Task: estimate the r2SCAN result for Si substituting for Al at the Σ7 (321)[1̄11] symmetric tilt grain boundary in CsCl-type NiAl (lowest-energy site, one solute atom per 0.92 nm²).
Answer: shortest Si-Ni distance from the solute 2.29 Å, shortest Si-Al distance from the solute 2.64 Å, Bader charge of the Si solute -0.06 e and Voronoi volume of the Si solute 10.7 Å³